Simulation summary

HSE06-D3(BJ) on r2SCAN+rVV10 geometries gives one H2O molecule on free-standing graphene with a ten-atom hole (two fused rings) whose 8 rim atoms each carry one H (remark: r2SCAN+rVV10 missed its lab check on the few such cases measured; partly strain, at r2SCAN+rVV10's lattice constant) an energy at the translocation transition state relative to the isolated gas species and membrane of 0.008 eV and a penetration barrier relative to the physisorption minimum of 0.328 eV.
rev-vdW-DF2 on r2SCAN+rVV10 geometries predicts that one H2S molecule on free-standing monolayer h-BN with a six-atom hole (one ring) whose 6 rim atoms each carry one H (remark: r2SCAN+rVV10 missed its lab check on the few such cases measured; partly strain, at r2SCAN+rVV10's lattice constant) has an energy at the translocation transition state relative to the isolated gas species and membrane of 1.90 eV and a penetration barrier relative to the physisorption minimum of 2.10 eV.